Computed values

HSE06 at r2SCAN's lattice predicts that a nitrogen–carbon defect pair (N_Si–C_i) in Si (charge -1, C1 symmetry, local vibrational mode: the 2nd highest of 5) has a harmonic wavenumber (64-site cell, one k-point) of 726 cm-1.